amorphous SiO2 with 4.1 OH per nm², reaction O-H* + Mo(NtBu)2(NMe2)2 → O-Mo(NtBu)2(NMe2)* + HNMe2 (Mo(NtBu)2(NMe2)2 = bis(tert-butylimido)bis(dimethylamido)molybdenum) at a full inhibitor layer of bis(dimethylamino)dimethylsilane (bound by SiMe2(NMe2)2 + H* → SiC4H12N* + C2H7N; 2.1 per nm²), less one molecule per cell,, 1.45 nm² cell
functional: r2SCAN+rVV10
remark: not checked against measurements; from a constrained structure, not a true saddle; one patch of a glass that a learned potential made; the reference layer relaxed to a lower form; the slab has a lower form
transition-state energy (relative to the separated reactants): -0.50 eV
activation barrier (from the adsorbed state): 0.38 eV

amorphous Si3N4 with 4.3 NH2 and 4.3 NH per nm², carrying the product of N-H* + Ru(EtCp)(dmpd) → N-Ru(EtCp)* + Hdmpd, reaction Ru(EtCp)* + H2 → RuH(EtCp)* + H* (with that H on an atom that held the fragment), 1.16 nm² of surface per supercell
functional: HSE06-D3(BJ)//r2SCAN+rVV10
remark: not checked against measurements; a higher saddle may lie on the way; an unconfirmed saddle; its edge-sharing tetrahedra may be unusually reactive; one patch of a glass that a learned potential made; the precursor's own reaction is doubtful; the reference surface relaxed to a lower form; the slab has a lower form
transition-state energy (relative to the separated reactants): 0.51 eV